{"formula": "YSc4Ir5", "sg": "P4/mmm", "case": "biaxially strained by +1.6% in the (001) plane", "xc": "GGA-PBEsol", "calculated energy gap [eV]": 0.00}
{"formula": "V6C3O", "sg": "R3", "xc": "HSE", "calculated energy gap [eV]": 0.00}
{"formula": "C10H10Cl4N2Pt", "sg": "C2/m", "case": "at p = 1 GPa", "xc": "HSE06+D3(BJ)", "calculated energy gap [eV]": 2.06}
{"formula": "ordered Al2CS0.5Se0.5", "sg": "I-4", "xc": "M06-SX", "calculated energy gap [eV]": 2.44}